Calculated properties

monoclinic IGZO [P2/m, #10], Asᵢ center, with its cations ordered, in the lowest form on its migration path by DFT-PBEsol (remark: a rival form or path lies close; not checked against measurements) => relaxation volume for q = +3, EF at the VBM 30.8 Å³, relaxation volume for q = +3, EF at the CBM 40.8 Å³
m-hafnium oxide, nearest-neighbor Nᵢ–F_{O} pair, in its lowest form at each charge by DD-r2SCAN (remark: the pair may not be bound; not checked against measurements) => relaxation volume for q = +3, EF at the VBM 4.9 Å³, relaxation volume for q = +3, EF at the CBM 8.7 Å³
cubic carbon [Fd3̄m, #227], nearest-neighbor O_{C}–As_{C} pair, in its lowest form at each charge by DFT-HSE06 (remark: the pair may not be bound) => relaxation volume for q = +2, EF at the VBM 13.1 Å³, relaxation volume for q = +2, EF at the CBM 14.8 Å³, biaxial strain coefficient of the defect formation energy ((001) plane, tensile positive), lowest value over all orientations, charge state +2, Fermi energy at the valence-band edge -730 meV/%, maximum dE_f/dε over defect orientations for biaxial tensile strain in the (001) plane, q = +2, EF at the VBM -574 meV/%, lowest slope of formation energy vs. tensile strain among defect orientations, uniaxial stress along [110], charge +2, Fermi level at the valence band maximum -463 meV/%, max. dE_f/dε over orientations (uniaxial stress ∥ [110], tensile ε > 0, q = +2, EF = E_VBM) -260 meV/%
Au [Fm-3m], In on Au's site at the intrinsic stacking fault on (111) by r2SCAN (VASP) => relaxation volume Ω_rel in the bulk-like region distant from the fault 3.4 Å³
wurtzite GaN [P63mc], interstitial As, in the lowest form on its migration path by DFT-PBEsol (remark: a rival form or path lies close; not checked against measurements) => relaxation volume for q = +3, EF at the VBM 22.9 Å³, relaxation volume for q = +3, EF at the CBM 39.7 Å³
cubic Al₂Ca [Fd3̄m, #227], Vac_{Ca} center by DFT-r2SCAN => relaxation volume in a 96-site supercell -6.2 Å³
4H-silicon carbide, Cl_{C} center, in its lowest form at each charge by DD-r2SCAN (remark: not checked against measurements) => relaxation volume for q = +2, EF at the VBM 11.1 Å³, relaxation volume for q = +2, EF at the CBM 12.1 Å³, slope of defect formation energy vs. (001) biaxial tensile strain, charge state +2, Fermi level at VBM -377 meV/%, lowest slope of formation energy vs. tensile strain among defect orientations, uniaxial stress along [100], charge +2, Fermi level at the valence band maximum -157 meV/%, max. dE_f/dε over orientations (uniaxial stress ∥ [100], tensile ε > 0, q = +2, EF = E_VBM) -137 meV/%
sinoite (disilicon dinitride oxide), nearest-neighbor Hᵢ–Vac_{O} pair, in its lowest form at each charge by DFT-r2SCAN (remark: not checked against measurements) => relaxation volume for q = -1, EF at the VBM -3.2 Å³, relaxation volume for q = -1, EF at the CBM -13.9 Å³, slope of defect formation energy vs. (001) biaxial tensile strain, charge state -1, Fermi level at VBM 118 meV/%, ∂E_form/∂ε for [100] uniaxial loading with free lateral relaxation, tensile strain positive, charge -1, Fermi energy at the VBM 91 meV/%